DFT results

Calculations on the (010) face of PbSn<sub>5</sub>Te<sub>6</sub> [C2/m] (t<sub>film</sub> = 13.4 Å) with DFT-PBEsol yield a surface energy per unit area of 0.3 J/m2. With r2SCAN+rVV10, we obtain for the (101) face of BaCaPb [P4/nmm] (t<sub>film</sub> = 13.3 Å) a surface energy per unit area of 0.9 J/m2. Calculations on the (010) face of V<sub>9</sub>W [P2<sub>1</sub>/m] (t<sub>film</sub> = 6.3 Å) with DFT-PBEsol yield a surface energy per unit area of 2.8 J/m2. Calculations on the (100) face of CuIn<sub>2</sub>AsTe<sub>2</sub> [I-4m2] (t<sub>film</sub> = 8.7 Å) with PBEsol+D3(BJ) (remark: doubtful: it includes the strain energy of another functional's geometry) yield a surface energy per unit area of 0.7 J/m2. Calculations on the (11-20) surface of ScIn3GaN5 [R3m] (3.4 Å film) with HISS (remark: doubtful: it includes the strain energy of another functional's geometry) yield a surface energy per unit area of 1.3 J/m2. With EAM (force field), we obtain for the (100) surface of AgCu9 [C2/m] (12.1 Å film) a surface energy per unit area of 1.5 J/m2. Calculations on the (11-20) face of CaPdSeO<sub>6</sub> [P312] (t<sub>film</sub> = 10.0 Å) with HISS (remark: doubtful: it includes the strain energy of another functional's geometry) yield a surface energy per unit area of 1.4 J/m2. With DFT-PBEsol, we obtain for the (11-20) face of Ba<sub>6</sub>Pd<sub>2</sub>Zn [P-31m] (t<sub>film</sub> = 11.8 Å) a surface energy per unit area of 0.5 J/m2. With DFT (r2SCAN), we obtain for the (101) face of RhCu<sub>4</sub>Zn<sub>5</sub> [P4/mmm] (t<sub>film</sub> = 8.7 Å) a surface energy per unit area of 1.7 J/m2. With DFT-PBEsol, we obtain for the (010) face of Tl<sub>2</sub>HfSe<sub>3</sub> [P2<sub>1</sub>/m] (t<sub>film</sub> = 4.0 Å) a surface energy per unit area of 0.3 J/m2. With DFT-PBEsol, we obtain for the (11-20) face of NbPtGe [P-6m2] (t<sub>film</sub> = 12.9 Å) a surface energy per unit area of 1.7 J/m2. Calculations on the (110) face of HgZnSe<sub>2</sub> [I-42d] (t<sub>film</sub> = 4.2 Å) with DFT (r2SCAN) yield a surface energy per unit area of 0.2 J/m2. With DFT-PBEsol, we obtain for the (11-20) face of RhCo<sub>2</sub>Ni [P3m1] (t<sub>film</sub> = 7.7 Å) a surface energy per unit area of 2.7 J/m2. Calculations on the (11-20) face of Ni<sub>3</sub>GeSi [P-6m2] (t<sub>film</sub> = 5.7 Å) with DFT-PBEsol yield a surface energy per unit area of 1.8 J/m2. With SevenNet-0 (machine-learned potential), we obtain for the (0001) face of Fe [R-3m] (t<sub>film</sub> = 3.9 Å) a surface energy per unit area of 1.3 J/m2. Measurements on Fe (phase not stated) find a mean surface energy of 1.95 J/m² (crystal-vapor). Calculations on the (110) face of V<sub>3</sub>Mo<sub>2</sub>Rh [P4/mmm] (t<sub>film</sub> = 6.4 Å) with SG4 (remark: doubtful: it includes the strain energy of another functional's geometry) yield a surface energy per unit area of 2.9 J/m2. With HSE12s, we obtain for the (11-20) face of Hf<sub>3</sub>N [R-3c] (t<sub>film</sub> = 11.0 Å) (remark: doubtful: it includes the strain energy of another functional's geometry) a surface energy per unit area of 2.7 J/m2. Calculations on the (100) face of Ta<sub>2</sub>VO<sub>6</sub> [P4<sub>2</sub>/mnm] (t<sub>film</sub> = 7.1 Å) with DFT-PBEsol (remark: not the ground state) yield a surface energy per unit area of 1.2 J/m2. Calculations on the (110) face of MgScPtAu [F-43m] (t<sub>film</sub> = 4.6 Å) with DFT (r2SCAN) yield a surface energy per unit area of 1.2 J/m2. With DFT-PBEsol, we obtain for the (100) face of KCaAs [P4/nmm] (t<sub>film</sub> = 7.6 Å) a surface energy per unit area of 0.5 J/m2. Calculations on the (110) face of Ag<sub>3</sub>CuAl<sub>2</sub> [P4mm] (t<sub>film</sub> = 10.7 Å) with PET-OMAD-S (machine-learned potential) yield a surface energy per unit area of 1.1 J/m2. With DFT (r2SCAN), we obtain for the (100) face of Sc<sub>2</sub>BiO [P4/nmm] (t<sub>film</sub> = 10.5 Å) a surface energy per unit area of 1.0 J/m2. With PET-OMat-S (machine-learned potential), we obtain for the (100) face of Sc<sub>3</sub>SeS<sub>2</sub> [Immm] (t<sub>film</sub> = 7.4 Å) a surface energy per unit area of 0.9 J/m2. With PET-OMat-S (machine-learned potential), we obtain for the (110) face of Sc<sub>3</sub>VRu<sub>4</sub> [P4/mmm] (t<sub>film</sub> = 4.4 Å) a surface energy per unit area of 1.8 J/m2.